ωB97X-D3(BJ) predicts that the addition channel of the gas-phase OsO4 + GeH4 reaction leading to OsO2(GeH3O)(OH) has a Hirshfeld charge on Os in the product of 0.74 e and a Hirshfeld charge on Ge in the product of 0.38 e.